formula & case & method & remark & result \\
\hline
Ga$_2$O$_3$ with an amorphous structure & Ga atom (bonded to 4 O; 3.15 Å from the defect) at an O vacancy holding one H (charge -1; as H on metal; the missing O was bonded to 3 Ga; nearest metals Ga at 1.7 Å, Ga at 1.9 Å, Ga at 2.1 Å, Ga at 3.1 Å and Ga at 3.3 Å) & HSE06 on r²SCAN geometries & such values missed their lab check; a learned potential made the glass; metals trap two of the electrons; includes a lasting rearrangement of the glass & ⁷¹Ga quadrupolar coupling constant C_Q 18.9 MHz \\
amorphous phase of In-Ga-Zn-O with 2:3:1 cation stoichiometry & Ga atom (bonded to 4 O at 1.83 to 1.88 Å) (the 4th highest in coupling of 5 such), defect-free quenched configuration #3 & HSE06 on r²SCAN geometries & such values missed their lab check; a learned potential made the glass & ⁷¹Ga quadrupolar coupling constant C_Q 12.4 MHz \\
a-GaZnO (Ga:Zn = 5:1) & Ga atom (with a share of the trapped electrons; neighbours O at 1.88, 1.90 and 1.97 Å; nearest metal Ga at 2.49 Å; 1.21 Å from the defect) at an O vacancy (charge 0; the missing O was bonded to 3 Ga; nearest metals Ga at 1.2 Å, Ga at 1.7 Å, Ga at 2.6 Å, Ga at 3.1 Å and Ga at 3.1 Å) & LAK on r²SCAN geometries & such values missed their lab check; a learned potential made the glass; includes a lasting rearrangement of the glass & ⁷¹Ga quadrupolar coupling constant C_Q 27.1 MHz; quadrupole asymmetry parameter η 0.77 \\
amorphous Ga-Zn oxide (Ga:Zn = 2:1) & Ga atom (bonded to 5 O at 1.87 to 1.98 Å), defect-free, quenched sample 7 & r2SCAN & such values missed their lab check; a learned potential made the glass & ⁷¹Ga quadrupolar coupling constant C_Q -7.1 MHz; quadrupole asymmetry parameter η 0.71 \\
a-InGaO (In:Ga = 1:5) & Ga atom (bonded to 5 O at 1.84 to 2.10 Å), defect-free quenched configuration #6 & HSE06 on r²SCAN geometries & such values missed their lab check; a learned potential made the glass & ⁷¹Ga quadrupolar coupling constant C_Q -15.1 MHz \\
a-GaZnO (Ga:Zn = 1:1) & Ga atom (bonded to 4 O; 3.98 Å from the defect) at interstitial H (charge +1; as a hydroxyl; nearest metals Zn at 2.4 Å, Ga at 2.4 Å, Zn at 2.4 Å, Ga at 2.6 Å and Zn at 3.0 Å) & LAK on r²SCAN geometries & such values missed their lab check; a learned potential made the glass & ⁷¹Ga quadrupolar coupling constant C_Q -18.4 MHz \\
a-InGaO (In:Ga = 1:2) & Ga atom (bonded to 4 O; 3.89 Å from the defect) at an O vacancy (charge 0; the missing O was bonded to 1 In and 2 Ga; nearest metals Ga at 1.6 Å, In at 1.7 Å, Ga at 1.9 Å, Ga at 3.0 Å and Ga at 3.4 Å) & LAK on r²SCAN geometries & such values missed their lab check; a learned potential made the glass; the sign means little, as η is near 1 & ⁷¹Ga quadrupolar coupling constant C_Q -15.5 MHz \\
amorphous phase of In-Ga-Zn-O with 3:2:1 cation stoichiometry & Ga atom (with a share of the trapped electrons; neighbours O at 1.86, 1.87 and 1.89 Å; nearest metal In at 2.53 Å; 1.68 Å from the defect) at an O vacancy holding one H (charge -1; as H on metal; the missing O was bonded to 2 In and 1 Ga; nearest metals Ga at 1.7 Å, In at 1.8 Å, In at 2.2 Å, Ga at 3.1 Å and Ga at 3.4 Å) & HSE06 on r²SCAN geometries & such values missed their lab check; a learned potential made the glass; it may ionize in a larger cell; metals trap two of the electrons, and in HSE06 such forms are almost never as stable as charge +1 & ⁷¹Ga quadrupolar coupling constant C_Q -12.1 MHz; quadrupole asymmetry parameter η 0.21 \\